Crystal  Symmetry  System  Method  Remark  Result
freestanding Hf₀.₅Zr₀.₅O₂ membrane with (010) faces and 6 cation layers, derived from the antipolar orthorhombic Pbca polymorph  -  indexed on a 10.0 × 5.2 × 5.1 Å cell, Hf and Zr in alternate planes, at -3% biaxial strain, bare  LDA on r²SCAN+rVV10 geometries  not checked against measurements  specific surface energy (mean of both faces, relative to the equally strained crystal) 2.1 J/m2; E_rel (ref. bulk m-phase, P21/c, at zero strain) 584.1 meV per cation; bulk energy difference ΔE (equally strained parent crystal minus unstrained monoclinic P21/c) 57.8 meV per cation; absolute vacuum-level difference between the two surfaces 0.04 eV
wurtzite AlN co-doped with Zn (4.17% of cation sites) and V (2.08% of cation sites)  -  stress-free, one quasi-random Al45Zn2VN48 cell  r²SCAN+rVV10  -  mean Born effective charge of aluminum at right angles to the c axis 2.56 e; average Born effective charge of Al along the c axis 2.72 e; mean Born effective charge of zinc at right angles to the c axis 1.75 e; average Born effective charge of Zn along the c axis 1.94 e; mean Born effective charge of vanadium at right angles to the c axis 3.02 e; average Born effective charge of V along the c axis 3.64 e
LaF₃(0001) slab  -  ligand transfer F* + Si(CH3)4 → CH3* + SiF(CH3)3, which hands CH3 to a top La atom (originally bonded to 9 F), 1.33 nm² cell  transition-state theory on RPBE//r²SCAN+rVV10  r2SCAN+rVV10 missed its lab check on barriers  log10 of the pseudo-first-order rate constant in s⁻¹ per free site, from the gas at 1 Torr and 150 °C -35.5; log10 of the pseudo-first-order rate constant in s⁻¹ per free site, from the gas at 1 Torr and 250 °C -28.6; log10 of the pseudo-first-order rate constant in s⁻¹ per free site, from the gas at 1 Torr and 350 °C -23.8
formation of surface-bound AlCl₂ and acac fragments from Al(acac)Cl₂ adsorbed on the Al/Ir-terminated (110) facet of IrAl  -  acac: acetylacetonate  harmonic transition-state theory on optB88-vdW//rev-vdW-DF2  the same calculation in rev-vdW-DF2 missed its lab check on barriers  log10 of the rate constant of the forward reaction in s⁻¹ at 200 °C 4.1; log10 of the rate constant of the forward reaction in s⁻¹ at 300 °C 6.0; log10 of the rate constant of the forward reaction in s⁻¹ at 400 °C 7.3; log10 of the site-normalized backward rate constant in s⁻¹ at unit coverages, 300 °C 9.2; log10 of the probability of reaction per surface impingement from the gas at 300 °C -0.1
aminated monoclinic HfO₂ (001), bearing 3.8 bridging NH₂ per nm² and 3.8 bridging OH per nm²  -  etch step *Hf + *OH + HF(g) + H2O(g) → *Hf-F + H2O(g) + H2O(g) (HF turning OH into H2O, with H2O as the proton's relay), 1.06 nm² cell  r²SCAN+rVV10  not checked against measurements; the surface is metastable, as it has a lower form  ΔE_co-ads of the two molecules prior to reaction (negative means binding) -1.26 eV
zinc-blende ZnSe  -  Ta substitutional on Zn (TaZn)  DD-RSH-CAM  -  photoluminescence linewidth at 300 K for recombination of a conduction-band electron with the defect in charge state +2 0.32 eV
the reaction Mo(CH2CHCH2)(Cp)* → Mo(Cp)* + CH2CHCH2* on Mo(111)  -  -  harmonic transition-state theory on optB88-vdW//rev-vdW-DF2  the same calculation in rev-vdW-DF2 missed its lab check on barriers; the barrier may be too low, as DFT didn't follow the whole path  log10 of the rate constant of the forward reaction in s⁻¹ at 200 °C 10.0; log10 of the rate constant of the forward reaction in s⁻¹ at 300 °C 10.5; log10 of the rate constant of the forward reaction in s⁻¹ at 400 °C 10.9; log10 of the site-normalized backward rate constant in s⁻¹ at unit coverages, 300 °C 4.4
O interstitial in 3:2:1 (In:Ga:Zn) amorphous In-Ga-Zn oxide  -  Fermi level at the conduction band minimum, against ½O2  DD-PBE0  a learned potential made the glass; not checked against measurements, and a related check on crystals missed  σ of the defect formation energy E^f over all sampled sites for q = 0 0.23 eV; σ of the defect formation energy E^f over all sampled sites for q = -2 0.19 eV
reaction Mo(cyclo[CCHCHCHCH])(Cp)* → Mo(Cp)* + cyclo[CCHCHCHCH]* on Si-terminated Mo3Si(110)  -  -  optB88-vdW//rev-vdW-DF2  the same calculation in rev-vdW-DF2 missed its lab check  activation barrier relative to the adsorbed reactant 0.92 eV
Al_4 supported on the 0.25 ML (2×2) phase of hcp-bound O on Ru(0001)  -  lowest flat-lying form  r²SCAN+rVV10  the slab's magnetism may be an artefact  minimum Al–Al distance within the cluster 2.65 Å; shortest adsorbate–O(surface) distance 1.83 Å; μ_spin(cluster), Hirshfeld 0.0 Bohr magnetons; cluster–support adhesion energy, E_adh (gas-phase cluster fixed in the adsorbed geometry as reference, positive for binding) 11.91 eV
interstitial H near the interfaces of HfO₂ over SiO₂ on Si(110)  -  2.3 Å into the amorphous HfO2 from interface 3, the second interface of SiO2 with HfO2, bonded to 1 O at charge +1, bonded to 3 Hf at charge -1  TASK  one site in one model; one charge is only metastable; its depth differs with its charge; the same calculation in HSE06 missed its lab check  thermodynamic charge-state transition energy (+1/0) from the top of the silicon valence band 2.73 eV
Al  Fm3̄m, #225  Ge_Al at the (111) intrinsic stacking fault  r²SCAN (VASP)  not checked against measurements  segregation energy at the site closest to the fault plane (negative = bound) -0.070 eV
reactant complex of the gas-phase reaction HfCpCl3 + SiF(OH)(OSiH3)2 → Hf(OSiF(OSiH3)2)Cl3 + CpH  -  singlet; second reactant: a molecular model of a silanol beside a fluoride; surface modeled: silica  ωB97X-D3(BJ)  -  entropy relative to the separated reactants at 298 K and 1 bar -232.7 J/(mol K); net charge of the first reactant fragment from Hirshfeld population analysis -0.04 e
a-SiO₂ with an OH site density of 4.1 sites/nm²  -  reaction [C6H6N]* + MoO2Cl2 → Cl* + [C6H6N]MoO2Cl at a full inhibitor layer of aniline (bound by aniline + OH* → C6H6N* + H2O; 3.4 per nm²), less one molecule per cell,, 1.45 nm² cell, gas at 10 Pa  transition-state theory on r²SCAN+rVV10  not checked against measurements; one patch of a glass that a learned potential made; the slab has a lower form; with estimated vibrations  common logarithm of the net per-site reaction rate in s⁻¹ at 250 °C, competition from other reactions ignored -9.3; common logarithm of the net per-site reaction rate in s⁻¹ at 400 °C, competition from other reactions ignored -7.3; common logarithm of the net per-site reaction rate in s⁻¹ at 550 °C, competition from other reactions ignored -5.9
gaseous BHF2  -  name: difluoroborane  binary-encounter-Bethe (BEB) theory on Hartree-Fock orbitals with an ωB97M-V threshold  not checked against measurements  total EI cross section (200 eV) 3.37 Å²; total EI cross section (500 eV) 2.23 Å²; total EI cross section (1000 eV) 1.42 Å²
fcc Ag  -  substitutional Sb impurity (SbAg)  PBEsol  this method missed its lab check  hydrostatic strain-induced shift in formation energy at ΔV/V = -1.5% 90 meV; hydrostatic strain-induced shift in formation energy at ΔV/V = +1.5% -85 meV; strain-induced change in formation energy, (111) biaxial strain of -2% 146 meV; strain-induced change in formation energy, (111) biaxial strain of +2% -105 meV; ΔE_f at -1% strain under uniaxial stress along [100] 9 meV; ΔE_f at +1% strain under uniaxial stress along [100] -10 meV
C54 TiSi2(001) with 3.8 O atoms per nm², deposited at random and annealed  -  mean of 2 samples, 157 Å² surface cell, with a the shortest axis and c the longest  LAK + Boltzmann transport  the same calculation in r2SCAN missed its lab check on pure metals; the bare face reconstructs in this cell  diffuse scattering fraction 1 - p (0 for specular scattering) 0.751; current-direction-averaged slope of film resistivity versus inverse thickness per surface, thick-film limit 12.30 μΩ cm nm; resistivity increase due to surface scattering times film thickness, per surface, for thick films carrying current along [100] 13.27 μΩ cm nm; resistivity increase due to surface scattering times film thickness, per surface, for thick films carrying current along [010] 11.31 μΩ cm nm
zinc-blende SiGe  F-43m  vacancy of Ge, an ordered alloy, charge -2, spin 1, about D2d symmetry, nucleus: Si with 3 Ge at 2.43 to 2.50 Å, with the most spin, mean of 4 alike  HSE06  a lower, rearranged state exists; the state is in doubt  N↑ − N↓ in the atom's Voronoi cell 0.232 electrons; integrated s spin density inside the atomic PAW sphere 0.051 electrons; N_p↑ − N_p↓ in the atom's PAW sphere 0.056 electrons; integrated d spin density inside the atomic PAW sphere 0.003 electrons
CuAl  C2/m  Ni on Al's site, the 4i Al site whose nearest neighbor is Cu at 2.43 Å, cell with β = 125°  RPBE + defect scattering theory  not checked against measurements  orientationally averaged specific residual resistivity (dilute limit) 6.50 μΩ cm per at.%
asymmetric Σ9 (552)/(1̄1̄2) grain boundary with tilt axis [11̄0] in face-centered cubic copper  -  -  PBEsol  the same calculation in r2SCAN missed its lab check; may depend on the cell's size  grain boundary energy per unit area 0.861 J/m2
acetylacetone (enol) adsorbed on Ge(100)-(2×1), with one OH and one H on each dimer, and every OH on the same side of the row  -  coverage 0.78 per nm², intact  r²SCAN+rVV10  -  substrate deformation energy E_def,sub 0.07 eV; molecular deformation energy on adsorption 0.02 eV; interaction energy of adsorbate and substrate frozen in their adsorbed geometries -0.79 eV; nonlocal correlation contribution to the adsorption energy (dispersion) -0.28 eV
surface decomposition of Ta(C₂H₅)F₄* to Ta(C₂H₄)F₄* + H* on the Al termination of Al₃Ta(110)  -  -  harmonic transition-state theory on rev-vdW-DF2  this method missed its lab check on barriers; the barrier may be too low, as DFT didn't follow the whole path  log10 of the rate constant of the forward reaction in s⁻¹ at 200 °C 5.3; log10 of the rate constant of the forward reaction in s⁻¹ at 300 °C 6.6; log10 of the rate constant of the forward reaction in s⁻¹ at 400 °C 7.5; log10 of the site-normalized backward rate constant in s⁻¹ at unit coverages, 300 °C 8.4
amorphous InGaZnO₄ with a low mass density of 5.24 g cm⁻³  -  O atom (bonded to 1 In, 2 Ga and 1 Zn; to 2 Ga and 1 Zn without the defect; 3.90 Å from the defect) at interstitial H (charge -1; as a hydroxyl; nearest metals In at 2.6 Å, Zn at 2.6 Å, Ga at 3.0 Å, Ga at 3.0 Å and Ga at 3.1 Å)  HSE06 on r²SCAN geometries  such values missed their lab check; a learned potential made the glass; metals trap two of the electrons, and in HSE06 such forms are almost never as stable as charge +1  C_Q(¹⁷O) 3.90 MHz
gaseous SeF3  -  name: selenium trifluoride  CCSD(T)//ωB97X-D3(BJ)  -  electron affinity E(optimized neutral) − E(optimized anion) 3.22 eV
Rh(CH3COCHCOCH3)2 adsorbed on the (111) face of rhodium  -  acac: acetylacetonate  RPBE//rev-vdW-DF2  the same calculation in rev-vdW-DF2 missed its lab check  reaction energy to form it from solid rhodium and gaseous CH₄, H₂O and H₂ 14.12 eV
reaction RuF₃(NH₂)(g) + e⁻ → RuF₃⁻(g) + NH₂⁺(g) + e⁻  -  -  B2GP-PLYP-D3(BJ)//ωB97X-D3(BJ)  not checked against measurements; a ground state's spin is unsure  reaction threshold energy from thermochemistry at 0 K 10.46 eV
an isolated pair of neutral Fe and Co atoms  -  lowest electronic state found, relative to the separate atoms  scalar-relativistic r²SCAN  not checked against measurements  interatomic potential at 0.25 Å 7588.6 eV; interatomic potential at 0.3 Å 4891.3 eV; interatomic potential at 0.35 Å 3326.1 eV; interatomic potential at 0.4 Å 2358.0 eV; interatomic potential at 0.45 Å 1627.7 eV; interatomic potential at 0.5 Å 1130.3 eV
Si(100)-(2×1), with one H on each dimer atom  -  Si atom (bonded to 3 H) of intact adsorbed SiH2, coverage 0.85 per nm²  r²SCAN ΔSCF on r²SCAN+rVV10 geometries  its lab check passed, but had no case like this; at best metastable, as a reacted form is lower  Si 2p3/2 BE (vs. E_vac of the adsorbate-free surface, one-point calibration to experiment) 104.21 eV; ΔE_B(Si 2p3/2) relative to the substrate line 0.36 eV; initial-state part of BE(Si 2p3/2) − BE(substrate Si 2p3/2) -0.47 eV; final-state contribution to the Si 2p3/2 core-level shift relative to the substrate peak 0.83 eV
bare W(110)  -  bis(ethylcyclopentadienyl)ruthenium adsorbed on a full inhibitor layer of trimethoxy(propyl)silane (bound by Si(nPr)(OMe)3 → SiC5H13O2* + CH2O* + ½ H2; 2.0 per nm²), less one molecule per cell,, 1.48 nm² cell  transition-state theory on r²SCAN+rVV10  not checked against measurements; the reference layer relaxed to a lower form; with estimated vibrations  Arrhenius activation energy E_a,des for desorption of the intact molecule, T = 250 °C 2.12 eV; log10 of the prefactor of molecular desorption in s⁻¹ at 250 °C 18.7; log10[k_des,mol (s⁻¹)] at 150 °C -6.5; log10[k_des,mol (s⁻¹)] at 250 °C -1.7; log10[k_des,mol (s⁻¹)] at 350 °C 1.6
the gas-phase dissociation SiH2Me2 → SiH2Me + CH3  -  -  ωB97M-V//ωB97X-D3(BJ)  not checked against measurements  ΔE_diss(0 K) 3.90 eV
amorphous indium gallium oxide with an atomic In:Ga ratio of 1:1  -  O atom (bonded to 1 In and 2 Ga at 1.84 to 2.12 Å), defect-free, quenched sample 1  HSE06 on r²SCAN geometries  such values missed their lab check; a learned potential made the glass  C_Q(¹⁷O) 3.89 MHz
gas-phase reaction V(OH)4 → V(OH)3 + OH  -  -  a collision-limit estimate on ωB97M(2)//PBE0-D3(BJ)  not checked against measurements  log10 k_∞ (s⁻¹), upper bound, 200 °C -24.2; log10 k_∞ (s⁻¹), upper bound, 300 °C -16.6; log10 k_∞ (s⁻¹), upper bound, 400 °C -11.3